Calculated properties

| formula | space group | functional | interband ε2 (3 eV) | interband ε2 (5 eV) |
|---|---|---|---|---|
| Ti4CN3 | Pm-3m | r²SCAN | 6.3 | 10 |